Computed values

Formula  Symmetry  System  Functional  Remark  Result
magnesium metagermanate  C2/m  V_{Mg}[0], 30-atom supercell  PBE+D3  -  net spin moment of the cell 2 μB; largest spin moment on one atom 0.425 μB
ordered Sn0.5Ge0.5O2  I-4m2  -  HSE06@PBE  -  calculated band gap 3.09 eV
SiGe3  P-4m2  -  PBEsol  -  calculated band gap 0.21 eV
Hf2ZrSe4Te2  C2/m  -  PBE+D3(BJ)  -  volume 26.0 Å³ per atom
Hf2ZrS4Se2  C2/m  atomically thin sheet, 1L  rev-vdW-DF2  -  electron affinity 5.29 eV
ordered Ta0.5Nb0.5P  Imm2  V_{P}[0] (next to 4 Nb and 2 Ta), in-plane biaxial strain of -2%, (001)-oriented ({001} in the tetragonal setting), supercell size 36 atoms, elemental reference states  PBE  -  formation energy 3.91 eV
AgCuZn2  P4/mmm  -  PBE  -  elastic constant C13 96.86 GPa; elastic constant C33 105.6 GPa; elastic constant C44 64.37 GPa; Poisson's ratio (Hill average) 0.374
Si6GeC5  Cm  -  PBEsol  -  formation energy 0.26 eV per atom
B1 aluminum nitride  -  (110) facet, 15.7 Å thick film  PBEsol  -  surface energy 3.42 J/m²
Hf2TiCN2  P-3m1  Zr_{Ti}, 1 in every 4 substituted  PBE  -  substitution energy -0.17 eV
Mn2NiAg  P4/mmm  (110) facet, 4.1 Å thick film  MACE-MPA-0 (machine-learned potential)  -  surface energy 1.35 J/m²
SrBiS2F  -  sheet  PBEsol  -  ionization potential 5.14 eV
Al6C3N2  R-3m  S substituting for N, 1 in 6  WC  doubtful: the moment doesn't fit the electron count, so bands are partly filled on this k-mesh  net spin moment of the cell 0.625 μB; largest spin moment on one atom 0.071 μB
zinc-blende boron arsenide  -  V_{As}[0], 32-atom supercell  PBE  -  net spin moment of the cell 1 μB; largest spin moment on one atom 0.251 μB
tantalum pentoxide  Cmmm  (010) facet, 19.5 Å thick film  WC  -  ionization potential 5.62 eV
SnGe2Se3  P3m1  (11-20) surface, 8.0 Å film  PBE  -  ionization potential 4.71 eV